Computed values

[ωB97M(2)//PBE0-D3(BJ)] gas-phase reaction WF5(OEt) → WF5 + OEt (remark: not checked against measurements): bond dissociation enthalpy at 298 K = 388.8 kJ/mol
[ωB97M(2)//PBE0-D3(BJ)] the gas-phase reaction CHCl3 → CCl3 + H: bond dissociation enthalpy at 298 K = 391.5 kJ/mol
[CCSD(T)//PBE0-D3(BJ)] gas-phase reaction Ti(iBu)Cl3 → TiCl3 + iBu: bond dissociation enthalpy at 298 K = 224.2 kJ/mol
[ωB97M(2)//PBE0-D3(BJ)] gas-phase reaction ZrMe3 → ZrMe2 + Me (remark: not checked against measurements; a ground state's spin is unsure): bond dissociation enthalpy at 298 K = 318.1 kJ/mol
[ωB97M-V//PBE0-D3(BJ)] gas-phase reaction BiH3 → BiH2 + H (remark: not checked against measurements): bond dissociation enthalpy at 298 K = 243.2 kJ/mol, Gibbs energy of reaction at 298 K and 1 bar = 209 kJ/mol, Gibbs energy of reaction at 500 K and 1 bar = 184 kJ/mol, Gibbs energy of reaction at 700 K and 1 bar = 160 kJ/mol
[PBE0-D3(BJ)] gas-phase reaction B(OtBu)3 → B(OtBu)2 + OtBu (remark: not checked against measurements): bond dissociation enthalpy at 298 K = 528.2 kJ/mol, reaction entropy at 298 K and 1 bar = 218 J/(mol K)
[CCSD(T)//PBE0-D3(BJ)] the gas-phase reaction Ti(NMe2)3(NSi2H6) → Ti(NMe2)3 + NSi2H6, NSi2H6: disilylamido (remark: not checked against measurements): bond dissociation enthalpy at 298 K = 450.6 kJ/mol
[ωB97M-V//PBE0-D3(BJ)] gas-phase reaction Pb(NH2)2 → Pb(NH2) + NH2 (remark: not checked against measurements): bond dissociation enthalpy at 298 K = 254.5 kJ/mol, Gibbs energy of reaction at 298 K and 1 bar = 212 kJ/mol, Gibbs energy of reaction at 500 K and 1 bar = 183 kJ/mol, Gibbs energy of reaction at 700 K and 1 bar = 155 kJ/mol
[CCSD(T)//PBE0-D3(BJ)] gas-phase reaction InF3(SMe2) → InF3 + Me2S: bond dissociation enthalpy at 298 K = 124.3 kJ/mol
[PBE0-D3(BJ)] gas-phase reaction Ga(tfac) → Ga + tfac, tfac: trifluoroacetylacetonato (remark: not checked against measurements): bond dissociation enthalpy at 298 K = 419.6 kJ/mol, reaction entropy at 298 K and 1 bar = 138 J/(mol K)
[ωB97M-V//PBE0-D3(BJ)] gas-phase reaction Si(NHtBu)4 → Si(NHtBu)3 + NHtBu (remark: not checked against measurements): bond dissociation enthalpy at 298 K = 441.8 kJ/mol, Gibbs energy of reaction at 298 K and 1 bar = 378 kJ/mol, Gibbs energy of reaction at 500 K and 1 bar = 333 kJ/mol, Gibbs energy of reaction at 700 K and 1 bar = 288 kJ/mol
[ωB97M-V//PBE0-D3(BJ)] gas-phase reaction SiCl3I → SiCl3 + I: bond dissociation enthalpy at 298 K = 294.8 kJ/mol, Gibbs energy of reaction at 298 K and 1 bar = 254 kJ/mol, Gibbs energy of reaction at 500 K and 1 bar = 225 kJ/mol, Gibbs energy of reaction at 700 K and 1 bar = 197 kJ/mol
[ωB97M-V//PBE0-D3(BJ)] gas-phase reaction GaMe3(OH2) → GaMe3 + H2O (remark: this method missed its lab check): bond dissociation enthalpy at 298 K = 38.1 kJ/mol, Gibbs energy of reaction at 298 K and 1 bar = 1 kJ/mol, Gibbs energy of reaction at 500 K and 1 bar = -24 kJ/mol, Gibbs energy of reaction at 700 K and 1 bar = -47 kJ/mol
[CCSD(T)//PBE0-D3(BJ)] gas-phase reaction SnF4(NMe3) → SnF4 + NMe3 (remark: not checked against measurements): bond dissociation enthalpy at 298 K = 145.7 kJ/mol
[CCSD(T)//PBE0-D3(BJ)] gas-phase reaction Hf(NHtBu)(OMe)3 → Hf(OMe)3 + NHtBu (remark: not checked against measurements): bond dissociation enthalpy at 298 K = 411.8 kJ/mol
[ωB97M-V//PBE0-D3(BJ)] gas-phase reaction AlH2(OtBu) → AlH2 + OtBu (remark: not checked against measurements): bond dissociation enthalpy at 298 K = 493.2 kJ/mol, Gibbs energy of reaction at 298 K and 1 bar = 445 kJ/mol, Gibbs energy of reaction at 500 K and 1 bar = 411 kJ/mol, Gibbs energy of reaction at 700 K and 1 bar = 377 kJ/mol
[r²SCAN-D4//PBE0-D3(BJ)] gas-phase reaction Rh(acac)(chd) → Rh(acac) + chd, acac: acetylacetonato, chd: 1,3-cyclohexadiene (remark: not checked against measurements; a ground state's spin is unsure): bond dissociation enthalpy at 298 K = 331.9 kJ/mol
[CCSD(T)//PBE0-D3(BJ)] gas-phase reaction ScCp2(OiPr) → ScCp2 + OiPr (remark: not checked against measurements): bond dissociation enthalpy at 298 K = 468.0 kJ/mol
[CCSD(T)//PBE0-D3(BJ)] gas-phase reaction AsPh3 → AsPh2 + Ph (remark: not checked against measurements): bond dissociation enthalpy at 298 K = 311.1 kJ/mol
[PBE0-D3(BJ)] gas-phase reaction TiF2Cl2 → TiFCl2 + F: bond dissociation enthalpy at 298 K = 522.1 kJ/mol, reaction entropy at 298 K and 1 bar = 147 J/(mol K)
[ωB97M(2)//PBE0-D3(BJ)] gas-phase reaction InMe3(py) → InMe3 + pyridine, py: pyridine (remark: this method missed its lab check): bond dissociation enthalpy at 298 K = 74.4 kJ/mol
[r²SCAN-D4//PBE0-D3(BJ)] gas-phase reaction Ge(NHMe)4 → Ge(NHMe)3 + NHMe (remark: not checked against measurements): bond dissociation enthalpy at 298 K = 295.0 kJ/mol
[ωB97M(2)//PBE0-D3(BJ)] gas-phase reaction Ga(NMe2)2 → Ga(NMe2) + NMe2 (remark: not checked against measurements): bond dissociation enthalpy at 298 K = 107.0 kJ/mol
[CCSD(T)//PBE0-D3(BJ)] gas-phase reaction Ti(NMe2)3(NEt2) → Ti(NMe2)2(NEt2) + NMe2 (remark: not checked against measurements): bond dissociation enthalpy at 298 K = 350.7 kJ/mol
[ωB97M(2)//PBE0-D3(BJ)] gas-phase reaction TiCp2F2 → TiCp2F + F: bond dissociation enthalpy at 298 K = 462.8 kJ/mol
[ωB97M-V//PBE0-D3(BJ)] gas-phase reaction HfCl3(NEt2) → HfCl3 + NEt2 (remark: not checked against measurements): bond dissociation enthalpy at 298 K = 398.1 kJ/mol, Gibbs energy of reaction at 298 K and 1 bar = 344 kJ/mol, Gibbs energy of reaction at 500 K and 1 bar = 306 kJ/mol, Gibbs energy of reaction at 700 K and 1 bar = 269 kJ/mol
[ωB97M-V//PBE0-D3(BJ)] the gas-phase reaction FeCp2 → FeCp + Cp (remark: not checked against measurements; unsure, as CCSD(T) disagrees; a ground state's spin is unsure): bond dissociation enthalpy at 298 K = 418.6 kJ/mol, Gibbs energy of reaction at 298 K and 1 bar = 342 kJ/mol, Gibbs energy of reaction at 500 K and 1 bar = 290 kJ/mol, Gibbs energy of reaction at 700 K and 1 bar = 240 kJ/mol
[ωB97M(2)//PBE0-D3(BJ)] gas-phase reaction TeHF → TeH + F (remark: spin-orbit coupling is treated only roughly): bond dissociation enthalpy at 298 K = 332.1 kJ/mol
[ωB97M(2)//PBE0-D3(BJ)] gas-phase reaction ZnMeI → ZnMe + I: bond dissociation enthalpy at 298 K = 341.4 kJ/mol
[PBE0-D3(BJ)] gas-phase reaction MoCl5(NH2) → MoCl5 + NH2 (remark: not checked against measurements): bond dissociation enthalpy at 298 K = 141.1 kJ/mol, reaction entropy at 298 K and 1 bar = 161 J/(mol K)
[ωB97M(2)//PBE0-D3(BJ)] gas-phase reaction MnCp(CO)2(SMe2) → MnCp(CO)(SMe2) + CO (remark: this method missed its lab check; far from the other functionals): bond dissociation enthalpy at 298 K = 285.9 kJ/mol
[r²SCAN-D4//PBE0-D3(BJ)] gas-phase reaction LaBr → La + Br (remark: not checked against measurements; a ground state's spin is unsure; spin-orbit coupling is treated only roughly): bond dissociation enthalpy at 298 K = 444.5 kJ/mol